Compound; Space group; System; Functional; Remark; Result
gaseous Zr(OH)3⁻; -; singlet, anion of: trihydroxozirconium; ωB97X-D3(BJ); -; "Hirshfeld partial charge on zirconium 0.02 e; lowest Hirshfeld group charge among the hydroxyl ligands -0.36 e; highest charge on one hydroxyl ligand from Hirshfeld population analysis -0.31 e"
wurtzite GaN; P63mc; Ge on N's site, charge +1, spin 1, about C3v symmetry, nucleus: Ga with 3 N at 1.94 Å and 1 Ge at 2.26 Å, 2.26 Å from the atom with the most spin; DD-PBE0 on HSE06 geometries; -; "⁶⁹Ga quadrupolar coupling constant C_Q -1.56 MHz; Voronoi atomic spin population ρ 0.000 electrons"
α-quartz SiO2; P3221; B on Si's site next to a vacancy of O, charge +1, atom: O with 3 Si at 1.77 to 1.82 Å, 1.8 Å from the defect; r²SCAN ΔSCF; such values missed their lab check; final-state relaxation contribution to the O 1s BE shift from the perfect-lattice value -0.39 eV
rutile TiO2; -; (110) film at -2% biaxial strain, space group Imma, the ideal rutile cell's axes a ≤ b, single domain at 0 K and fixed strain; PBEsol; "the same calculation in r2SCAN+rVV10 missed its lab check; undoped rutile TiO2 comes out much too soft"; "effective dielectric constant perpendicular to the film plane over a ±1 MV/cm field range 114; electric-field-induced polarisation normal to the film plane at 1 MV/cm 10.02 μC cm⁻²; stored energy density U (E = 1 MV/cm, out of plane) 5.28 J/cm³"
Ga8 Rh3 Y3; Immm; r2SCAN structure, axes a < b < c; LAK + Boltzmann transport with a constant mean free path; "the same calculation in r2SCAN missed its lab check; the mean Hall coefficient's sign depends on the scattering that is assumed"; "ordinary R_H (B ∥ a, B → 0, 295 K) -3.83 ×10⁻¹⁰ m³/C; weak-field ordinary Hall coefficient at 295 K with the magnetic field along the b axis 2.60 ×10⁻¹⁰ m³/C; low-field ordinary R_H (295 K, H ∥ c) 2.40 ×10⁻¹⁰ m³/C; orientationally averaged weak-field ordinary Hall coefficient at 295 K 0.395 ×10⁻¹⁰ m³/C"
interstitial N atom beneath the W(110) surface; -; 1.8 N atoms/nm², most stable site up to 2.15 Å deep; rev-vdW-DF2; this method missed its lab check on pure metals; "energy of absorption per N atom from NH3 gas with release of 3/2 H2 gas (negative if exothermic) 1.32 eV; E − E(N on surface) 2.45 eV"
c-boron nitride; -; Mg at an interstitial site, in the lowest form on its migration path; HSE06; not checked against measurements; isotropic elastic dipole in charge state +2 with the Fermi level at the VBM (positive for lattice expansion) 34.2 eV
dissociative electron capture by gaseous YI3 to give YI2⁻ and atomic iodine; -; -; ωB97M-V//ωB97X-D3(BJ); not checked against measurements; reaction threshold energy from thermochemistry at 0 K 1.99 eV
gaseous SiCl(OSiH3); -; name: chloro(siloxo)silicon; binary-encounter-Bethe (BEB) theory on Hartree-Fock orbitals with an ωB97M-V threshold; not checked against measurements; "maximum total EI cross section 11.2 Å²; electron energy E_max at peak ionization cross section 70 eV"
the aqueous cleavage of the Si-O bond of Si(OH)F2-OSiH3 (a cluster model of SiO2) by HF2⁻ with NH4⁺; -; 3 further explicit waters, etchant at 1 mol/L, its parts already together, associative path; LC-ωPBE-D3(BJ)/SMD//B3LYP-D4; this method missed its lab check; "overall free-energy barrier ΔG‡ (25 °C, largest climb from the reactants or any earlier minimum) 43.6 kJ/mol; log10 of the per-bond transition state theory rate in s⁻¹ at 25 °C with 1 M preformed etchant complex 5.1"
zinc-blende GaSb; F-43m; Te on Sb's site, with the pure elements as reservoirs; r²SCAN+rVV10 with HSE06 band edges; "an unsure finite-size correction; not checked against measurements"; "energy of defect formation with the Fermi level at the gap centre 0.08 eV; favoured charge state with the Fermi energy at the middle of the band gap 1 e"
Mo; Im-3m; free-standing 2.9 nm thick (110) film, 13 atomic layers; PBEsol on rescaled r²SCAN geometries; -; N(E_F) 0.661 states/(eV atom)